Calculated properties

We ran HISS on nitrogen vacancy (V_N) in the vicinity of the Si3N4/GaN(1-100) interface (within a-Si3N4, 3.5 Å beyond interface 2, first shell of 3 Si) (remark: one site in one model; the defect moves or rebonds away from this site; the same calculation in HSE06 missed its lab check) and found that its energy of the +1/-1 transition level relative to the valence-band edge of GaN is 3.65 eV.
We ran HISS on Zn at the Ga site near the GaN(0001) interface with Al2O3 on top (interface 1 (Al2O3 on Ga-polar GaN(0001)), 3.4 Å into the GaN) (remark: one site in one model; the same calculation in HSE06 missed its lab check) and found that its energy of the 0/-1 transition level relative to the valence-band edge of GaN is 0.53 eV.
We ran HSE06 on N on O's site near the interface of SiO2 on the polar faces of GaN (1.3 Å into the amorphous SiO2 from interface 1, the Ga face, (0001), of GaN against SiO2, at a site bonded to 1 Ga + 1 Si) (remark: one site in one model; a metastable level; this method missed its lab check) and found that its energy of the +1/0 transition level relative to the valence-band edge of GaN is 0.97 eV, its E_c − E(+1/0), GaN is 2.24 eV, its E(+1/0) − E_V, with E_V of amorphous SiO2 is 2.02 eV and its E_C − E_t (+1/0, a-SiO2) is 5.46 eV.
We ran HISS on a Ga vacancy near the interface of Al2SiO5 on GaN(0001) (1.5 Å into the GaN from interface 2, the N face, (000-1), of GaN against Al2SiO5, at a site bonded to 4 N) (remark: one site in one model; the defect moves or rebonds away from this site; the same calculation in HSE06 missed its lab check) and found that its energy of the +2/+1 transition level relative to the valence-band edge of GaN is 2.31 eV and its energy of the +1/-1 transition level relative to the valence-band edge of GaN is 2.00 eV.